Task: estimate the r2SCAN meta-GGA result for CuPS3 (P42/mnm).
Answer: lowest optical phonon frequency at Γ (imaginary shown as negative) 42.61 1/cm, direction-averaged optical dielectric constant 6.502 and n$_{avg}$ (long-wavelength limit, mean over directions) 2.550

Task: estimate the DFT (PBEsol) result for Sr$_{3}$Al$_{2}$As$_{4}$ (C2/c) (at 1 GPa).
Answer: lowest optical phonon frequency at Γ (imaginary shown as negative) 55.98 1/cm